Calculated properties

At the PBEsol level, TaAl₃ (I4/mmm) (D022 structure, in hydrostatic tension) shows a stress under hydrostatic tension at 12% mean linear strain of 22.9 GPa, a stress under hydrostatic tension at 14% mean linear strain of 23.5 GPa, a stress under hydrostatic tension at 16% mean linear strain of 23.6 GPa, a stress under hydrostatic tension at 18% mean linear strain of 23.3 GPa and a stress under hydrostatic tension at 20% mean linear strain of 22.7 GPa.
At the PBEsol level, Co (P6₃/mmc) (in hydrostatic tension) (remark: past the first instability in PBEsol) shows a stress under hydrostatic tension at 20% mean linear strain of 35.8 GPa.